Simulation summary

formula	space group	case	functional	remark	result
monoclinic ZrO2	P21/c	Ge_Zr–C_O complex	HSE	the host may rearrange around C_O–Ge_Zr(+6); C_O–Ge_Zr(+6) may not be converged	total magnetisation (charge state +6) 0 μB
alpha-quartz SiO2	P3221	Hf on Si's site next to a vacancy of O	HSE	Hf_Si–v_O(+2) may not be converged	total magnetisation (charge state +2) 0 μB
4H-SiC	P63mc	Ti_Si–Mg_Si complex	HSE	another spin is within 0.1 eV	total magnetisation (charge state +1) 3 μB; total magnetisation (charge state 0) 2 μB
HfSiO4	I41/amd	B on Si's site next to N on O's site	HSE	B_Si–N_O(+4) has rearranged away from the named sites	total magnetisation (charge state +4) 0 μB
molybdenite (MoS2)	P63/mmc	V_S–Nb_Mo complex	HSE	-	total magnetisation (charge state 0) 1 μB; total magnetisation (charge state -1) 0 μB; total magnetisation (charge state -2) 1 μB
cubic C	Fd-3m	P_C–Mg_C complex	HSE	-	total magnetisation (charge state +1) 0 μB; total magnetisation (charge state 0) 1 μB; total magnetisation (charge state -1) 0 μB
alpha-GaN	-	N_i–Al_Ga complex	HSE	-	total magnetisation (charge state +3) 0 μB; total magnetisation (charge state +2) 1 μB; total magnetisation (charge state +1) 2 μB; total magnetisation (charge state 0) 1 μB; total magnetisation (charge state -1) 0 μB
diamond cubic Si	Fd-3m	Pt on Si's site next to S on Si's site	HSE	another spin is within 0.1 eV	total magnetisation (charge state 0) 2 μB
monoclinic HfO2	P21/c	Cu_i–N_O complex	HSE	another spin is within 0.1 eV	total magnetisation (charge state +4) 0 μB
c-BN	-	H_i–C_N complex	HSE	-	total magnetisation (charge state 0) 0 μB; total magnetisation (charge state -2) 0 μB
sapphire (Al2O3)	-	H_i–V_Al complex	HSE	the host may rearrange around v_Al–H_i(+2)	total magnetisation (charge state +2) 2 μB
beta-Ga2O3	C2/m	Cl on O's site next to Ti on Ga's site	HSE	-	total magnetisation (charge state +2) 0 μB; total magnetisation (charge state +1) 1 μB